First-principles data

At the r2SCAN+rVV10 level, a (010) slab of Co₃Si in Cmcm, No. 63 (11.0 Å slab) shows a magnetic moment per atom of 0.98 μB/atom.